Ge(111) with one F on each top Ge atom, etch step (*Ge)2GeF2 + F(g) → (*Ge)GeF3 + *Ge• (F• breaking the Ge-Ge back bond; once the site has reacted with 1 F2), lateral cell area of 1.25 nm² | HSE06-D3(BJ)//r²SCAN+rVV10 (remark: not checked against measurements; an adsorbed atom starts beneath the surface; its electronic state is in doubt) | E(product) − E(separated reactants): -3.04 eV